First-principles data

We ran PET-OMAD-S (machine-learned potential) on Al3 As1 P2 (Imm2) (-1.6% biaxial strain in the (001) plane) and found that its energy relative to the unstrained cell is 3.847 meV/atom and its mean in-plane stress, positive in tension is -1.845 GPa.
When S7 Se3 Sn3 Ti2 (P3m1) (+1.5% uniaxial strain along [11-20]) is calculated with r2SCAN+D3(BJ), the energy relative to the unstrained cell is 1.889 meV/atom and the uniaxial stress, positive in tension is 1.775 GPa.
When ordered Sn$_{0.375}$Ge$_{0.625}$ (Cm) (+3% biaxial strain in the (001) plane, other dimensions held) is calculated with MACE-MPA-0 (machine-learned potential), the energy relative to the unstrained cell is 16.57 meV/atom and the mean in-plane stress, positive in tension is 2.922 GPa.
When Zn2STe (P-4m2) (+1.6% uniaxial strain along [001]) is calculated with LDA, the energy relative to the unstrained cell is 0.934 meV/atom and the uniaxial stress, positive in tension is 0.850 GPa.
We ran GGA-PBEsol on Al3 As1 B1 P3 (Pmm2) (-0.5% biaxial strain in the (001) plane) and found that its energy relative to the unstrained cell is 0.456 meV/atom and its mean in-plane stress, positive in tension is -0.766 GPa.
When ordered Cd$_{0.75}$Zn$_{0.25}$Te (Amm2) (+1.5% uniaxial strain along [100]) is calculated with r²SCAN, the energy relative to the unstrained cell is 1.005 meV/atom and the uniaxial stress, positive in tension is 0.639 GPa.
When As2 Br1 C1 Cl1 Sr2 (Cm) (-1.5% uniaxial strain along [010], other dimensions held) is calculated with WC, the energy relative to the unstrained cell is 0.915 meV/atom and the uniaxial stress, positive in tension is -0.563 GPa.
When B1 YN (+0.5% biaxial strain in the (001) plane) is calculated with PET-OMAD-S (machine-learned potential), the energy relative to the unstrained cell is 0.795 meV/atom and the mean in-plane stress, positive in tension is 1.773 GPa.
We ran r2SCAN+rVV10 on In1 Sc1 Se3 Zn1 (Cmcm) (-1% biaxial strain in the (010) plane) and found that its energy relative to the unstrained cell is 1.403 meV/atom and its mean in-plane stress, positive in tension is -0.949 GPa.
We ran GGA-PBEsol on O5 Ta2 (Pmmn) (+3% uniaxial strain along [010]) and found that its energy relative to the unstrained cell is 9.211 meV/atom and its uniaxial stress, positive in tension is 7.155 GPa.
We ran vdW-DF3-opt2 on Si3Ge2Sn (I-4m2) (-2.4% uniaxial strain along [001]) and found that its energy relative to the unstrained cell is 3.744 meV/atom and its uniaxial stress, positive in tension is -2.071 GPa.
We ran EAM (force field) on Ag1 Ti1 (Pmma) (-1.2% biaxial strain in the (010) plane) and found that its energy relative to the unstrained cell is 2.805 meV/atom and its mean in-plane stress, positive in tension is -2.089 GPa.
We ran r²SCAN on Cs2 H5 K1 O1 Zr1 (I4mm) (-1% uniaxial strain along [100]) and found that its energy relative to the unstrained cell is 0.203 meV/atom and its uniaxial stress, positive in tension is -0.318 GPa.
We ran r²SCAN on ordered In$_{0.6}$Al$_{0.4}$As (R3m) (+4.5% uniaxial strain along [0001]) and found that its energy relative to the unstrained cell is 17.88 meV/atom and its uniaxial stress, positive in tension is 4.853 GPa.
We ran WC on cubic GaN (-1.5% uniaxial strain along [111]) and found that its energy relative to the unstrained cell is 2.991 meV/atom and its uniaxial stress, positive in tension is -5.225 GPa.
We ran MACE-MPA-0 (machine-learned potential) on Ag1 Ba1 La1 S3 (Cmcm) (+3% uniaxial strain along [001]) and found that its energy relative to the unstrained cell is 4.590 meV/atom and its uniaxial stress, positive in tension is 1.799 GPa.